DFT results

PBE+U gives γ-CuBr (No. 216) a C44 of 17.29 GPa, a Poisson's ratio νH in the Hill approximation of 0.355, a polycrystalline longitudinal sound velocity of 3.225 km/s, a speed of sound (shear waves, polycrystal) of 1.528 km/s and an elastic Debye temperature θD of 177.7 K. Experimentally, it has a C44 of 14.7 GPa, a longitudinal speed of sound of 3.33 km/s (single crystal, low temperature, resonant Brillouin scattering) and a Debye temperature of 207 K (300 K).